Cl4CsNaTl2 (Imma) / r2SCAN+rVV10 / E_f -1.64 eV atom⁻¹
Cl6CrRbTl2 (P21/c) / r2SCAN+U+rVV10 / me* (DOS) 2.2 m_e / effective density of states in the conduction band at 300 K 8.1e+19 per cm³ / CB1–CB2 separation within the CBM spin channel 0.00 eV / energy of the opposite-spin conduction band minimum above the CBM 1.18 eV / hole eff. mass 4.6 m_e / density of states effective mass of holes 5.7 m_e
Sr(AsF6)2 (I-42d) / r2SCAN / magnitude of e²qQ/h at the As site 44.9 MHz / highest pure quadrupole resonance frequency of arsenic 22.5 MHz
strontium peroxide (SrO2) (Pnma) / r2SCAN / conduction-band effective mass 0.69 m_e
La2Ni4IrSn3 (P-4m2) / r2SCAN / μ_Ir 0.43 μ_B
iron diantimonide (FeSb2) (I4/mcm) / r2SCAN / absolute value of the spin moment μS at the Fe site (SOC included) 2.84 μ_B / total spin magnetic moment with spin-orbit coupling 2.62 μB per formula unit
AsMgNi2O6 (P1) / HSE06 / calculated minimum vertical gap between the valence and conduction bands 2.24 eV
Sc3Ir (Immm) / r2SCAN / E_f -0.61 eV atom⁻¹
MgO4Ti2 (P21) / r2SCAN+U / number of 3d electrons per titanium atom in filled states 2.2 / centroid of the occupied Ti 3d PDOS (E_VBM = 0) -3.54 eV / number of 2p electrons per oxygen atom in filled states 5.1 / centroid of the occupied O 2p PDOS (E_VBM = 0) -5.10 eV
CoMoO3(SeO3)·H2O (P-1) / HSE06 / maximum absolute local magnetic moment on Co (atomic-sphere integration) 2.64 μ_B
C4H6N7NaO2 (P21/c) / r2SCAN + spin-orbit coupling / valence-band spin splitting Δv 0.00 meV / VB spin-splitting coefficient α 0.00 eV Å / conduction-electron spin splitting 0.00 meV / spin-splitting parameter α of the conduction band 0.00 eV Å
Cl9Rb3Ru2 (P63/mmc) / r2SCAN+rVV10 / energy above the hull (EAH) 0.0 meV atom⁻¹ / atomisation energy per atom 3.51 eV atom⁻¹ / density 3.63 g cm⁻³
B2In3Rh6Sn2 (P-62m) / r2SCAN / calculated fundamental gap including spin–orbit effects 0.00 eV
KPO2F2 (Pnma) / r2SCAN shifted to the HSE06 gap / long-wavelength refractive index 1.44 / high-frequency dielectric constant 2.09 / refractive index at 589 nm 1.45 / zero-frequency electronic birefringence Δn(0) 0.051 / double refraction for 589 nm light 0.053 / Vd 94
B6ScY2 (Pbam) / r2SCAN / (ρλ)_max (worst transport axis) 32.3 ×10⁻¹⁶ Ω m²
CsSe3SiTl (P-1) / r2SCAN+rVV10 / E_f -0.88 eV atom⁻¹